DFT results

Compound & Symmetry & Case & Method & Remark & Result \\
\hline
ordered Hf$_{0.5}$Zr$_{0.5}$O$_{2}$ & Pc, #7 & N$_{\mathrm{O}}$, O site, CN = 2 Hf + 1 Zr, ⟨d⟩ = 2.11 Å, M = 0 μB (q = +1) and 1 μB (q = 0) & HSE06 & a lower electronic state was found; one charge is never the lowest (negative U); one vibration describes it poorly; the host also self-traps holes; from an extrapolated curve; such barriers missed their lab check, and real ones can be far lower & Marcus activation energy for hole capture by the defect in charge state 0 0.14 eV \\
gaseous Ir(CH3C(O)O)F5 & - & - & r2SCAN-D4//ωB97X-D3(BJ) & the doublet is spin-contaminated, so the true gap may be twice this; strong spin-orbit coupling is left out & E(S = 1/2) − E(S = 3/2) 17.1 kJ/mol \\
Si & P63/mmc & hexagonal-diamond structure, in shear on (0001) along [2-1-10], other stresses relaxed & HSE06 on r2SCAN geometries & on a coarse k-mesh that may miss the band edges & energy gap E$_{g}$ at the strain of maximum r2SCAN stress 0.00 eV \\
the reaction CH2CHCHCH* → CH2CHCCH* + H* on Rh(100) & - & - & harmonic transition-state theory on r2SCAN+rVV10//rev-vdW-DF2 & the same calculation in rev-vdW-DF2 missed its lab check on barriers & log10 of the forward rate constant in s⁻¹ at 200 °C 11.8; log10 of the forward rate constant in s⁻¹ at 300 °C 12.0; log10 of the forward rate constant in s⁻¹ at 400 °C 12.2; log₁₀(k_−1/s⁻¹), reverse step, per site with θ = 1 for each reacting adsorbate, T = 300 °C 6.5 \\